monoclinic NiP$_{3}$Si$_{2}$ in Cm was studied in PET-OMat-S (machine-learned potential), where its atomic volume equals 18 Å^3/atom.
Within PET-OMat-S (machine-learned potential), Ti3Ru in P4/mmm is found to have a formation enthalpy of -0.4 eV per atom.
Within OFR2, zeta-Mn$_{2}$N in Pbcn is found to have a net magnetic moment μ of 1.5 Bohr magnetons per atom.
monoclinic Ge$_{7}$SiSn$_{2}$ in Cm was studied in N12 (remark: doubtful: it includes the strain energy of another functional's geometry), where its formation enthalpy equals 0.0 eV per atom.
orthorhombic GeSc$_{4}$Se$_{3}$ in Pmmm was studied in r2SCAN, where its density of electronic states g(E) within roughly 0.4 eV on either side of the Fermi level equals 0.430 states/eV per atom and its energy difference ΔE with respect to the I4/mmm ordered configuration equals 10.52 meV/atom.
Within PBEsol, KSbTe2 in R3m is found to have an atomic volume of 35 Å^3/atom.
Within PBEsol, orthorhombic CaMgO$_{8}$Ti$_{4}$ in Amm2 is found to have a computed bandgap of 0.0 eV.
Within SCAN, NiVGe in I4/mmm (remark: doubtful: it includes the strain energy of another functional's geometry) is found to have a formation enthalpy of -0.3 eV per atom.
Within r2SCAN, tetragonal Ag$_{12}$AsBiSn$_{2}$ in I4/mmm is found to have an atomic volume of 19 Å^3/atom.
monoclinic AlFeLa$_{2}$O$_{6}$ in C2/m (+3% biaxial strain in the (001) plane, other dimensions held) was studied in PBEsol, where its maximum spin magnetic moment on a single atom equals 3.964 μB, its ΔE vs. the undeformed cell equals 24.68 meV/atom and its mean biaxial stress (tension positive) equals 11.10 GPa.
trigonal F$_{6}$HfZn in P$\bar{3}$1c was studied in PBEsol, where its density ρ equals 5.327 g/cm³, its average nearest-neighbour interatomic distance equals 2.003 angstrom, its lattice parameter a equals 5.188 angstrom, its unit-cell parameter c equals 9.571 angstrom and its mean Hf-site bond distance (CN = 6) equals 2.000 angstrom.
monoclinic Ge$_{2}$Mg$_{2}$Se$_{3}$Te$_{3}$ in Cm (+2% biaxial strain in the (001) plane, other dimensions held) was studied in r²SCAN+rVV10, where its average nearest-neighbour interatomic distance equals 2.648 angstrom, its shortest center-to-vertex distance in the Se coordination polyhedron equals 2.561 angstrom and its longest Se bond length in the first coordination shell equals 3.498 angstrom.
Within MACE-MPA-0 (machine-learned potential), orthorhombic Ge$_{2}$Pd$_{5}$Sr in Immm (at 3 GPa) is found to have an atomic volume of 18 Å^3/atom.
Within mBEEF, Y2MnS4 in Fd-3m is found to have an atomic volume of 25 Å^3/atom.
Within HSE06, orthorhombic Cu$_{2}$GeSe$_{3}$ in Cmc2$_{1}$ is found to have a computed direct gap E$_{g}$,dir of 0.933 eV. As measured, Cu2GeSe3 (Imm2) has a band gap of 0.8 eV.
Within r2SCAN, rhombohedral Cu$_{2}$Ru$_{3}$ in R$\bar{3}$m is found to have an atomic volume of 13 Å^3/atom.
Within PET-OMat-S (machine-learned potential), Ti3VCrN5 in R3m (+2% biaxial strain in the (0001) plane, other dimensions held) is found to have a ΔE vs. the undeformed cell of 13.54 meV/atom and a mean biaxial stress (tension positive) of 11.27 GPa.
Bi2Se3 in P31c (+2% biaxial strain in the (10-10) plane) was studied in PET-MAD-S 1.6 (machine-learned potential), where its ΔE vs. the undeformed cell equals 2.977 meV/atom and its mean biaxial stress (tension positive) equals 0.705 GPa.
Within PBEsol, tetragonal NbNi$_{8}$ in I4/mmm is found to have a formation enthalpy of -0.1 eV per atom.
Within r2SCAN, orthorhombic S$_{3}$Sc$_{2}$ in Fddd (+1.2% biaxial strain in the (001) plane) is found to have an atomic volume of 22 Å^3/atom.
monoclinic Co$_{2}$Cu$_{2}$Ru$_{3}$ in C2/m was studied in MACE-MPA-0 (machine-learned potential), where its bulk modulus K equals 214 GPa.
Within LDA, trigonal Ge$_{3}$SeTe$_{2}$ in P3m1 is found to have an atomic volume of 24 Å^3/atom.
Within LDA, Co6SiSb in P4/mmm (-2.25% uniaxial strain along [001]) is found to have a density of electronic states g(E) within roughly 0.2 eV on either side of the Fermi level of 1.471 states/eV per atom, a spin polarization ratio near the Fermi energy of -26.65 %, a maximum spin magnetic moment on a single atom of 0.592 μB, an E$_{MCA}$ (positive: easy axis, negative: easy plane) of 0.020 meV/atom, a MAE per unit volume (positive for easy-axis anisotropy) of 0.285 MJ/m³ and an atomic orbital magnetic moment (most magnetic element) of 0.013 μB.
In2Al3P5 in R3m (-1% biaxial strain in the (0001) plane) was studied in PBEsol, where its computed bandgap equals 0.9 eV.